DFT results

We ran DFT (r2SCAN) on Be₃CuO₄ (#38) (remark: doubtful: it includes the strain energy of another functional's geometry) and found that its energy of formation is -2.28 eV/atom. We ran PBE+D3(BJ) on CuCl2 (Fm-3m) and found that its density is 3.956 g/cm³, its mean distance to the nearest neighbour is 2.637 Å, its lattice constant a is 6.089 Å and its shortest distance from Cu to another atom is 2.637 Å. Measurements on CuCl2 (monoclinic, C2/m) find a density of 3.4 g/cm³ (298 K).